CoGeW (No. 189), in the WPdGe lattice / BLYP / electronic density of states near the Fermi level (within about 0.2 eV) 1.077 states/eV per atom / near-EF spin polarization -25.88 % / maximum spin magnetic moment on a single atom 0.899 Bohr magnetons
Al2CuNi (No. 99), in the PtCuAl2 lattice / PBEsol / electronic density of states near the Fermi level (within about 0.2 eV) 0.459 states/eV per atom / average band velocity magnitude at EF 6.554 10⁵ m/s
C2Ge3 (No. 44), external pressure of 16 GPa / rev-vdW-DF2 / electronic density of states near the Fermi level (within about 0.2 eV) 0.125 states/eV per atom
GeNiPtSi (No. 6), (010) plane strained biaxially by +1% / r²SCAN / electronic density of states near the Fermi level (within about 0.2 eV) 0.353 states/eV per atom
silicon carbide (SiC) (No. 187) / PBE / electronic density of states near the Fermi level (within about 0.2 eV) 0.283 states/eV per atom / average band velocity magnitude at EF 10.78 10⁵ m/s
ordered Zn0.5Hg0.5S (No. 166) / PBEsol / electronic density of states near the Fermi level (within about 0.2 eV) 0.308 states/eV per atom / average band velocity magnitude at EF 4.602 10⁵ m/s
LaMnAu2 (P4/mmm) / PBE / electronic density of states near the Fermi level (within about 0.2 eV) 0.648 states/eV per atom / average band velocity magnitude at EF 4.425 10⁵ m/s / near-EF spin polarization -22.24 % / maximum spin magnetic moment on a single atom 3.950 Bohr magnetons
SnAl4 (I4/mmm) / vdW-DF-cx (remark: doubtful) / electronic density of states near the Fermi level (within about 0.2 eV) 0.392 states/eV per atom